wurtzite AlN (P63mc), Mg on Al's site next to a vacancy of Al, charge -1, spin 3/2, about Cs symmetry, nucleus: Al with 4 N at 1.83 to 1.90 Å, 1.83 Å from the atom with the most spin, mean of 2 alike by HSE06 (remark: the isotropic part lacks core polarization) → isotropic ²⁷Al HFCC -9.27 MHz, b(²⁷Al) = (A_∥ − A_iso)/2 0.52 MHz
alpha-Al2O3 (R-3c), Hf on Al's site next to N on O's site, charge +1, spin 1/2, about C1 symmetry, nucleus: Al with 5 O at 1.81 to 2.04 Å and 1 N at 1.93 Å, 1.93 Å from the atom with the most spin by r²SCAN on HSE06 geometries (remark: the isotropic part lacks core polarization) → isotropic ²⁷Al HFCC -24.3 MHz, b(²⁷Al) = (A_∥ − A_iso)/2 1.09 MHz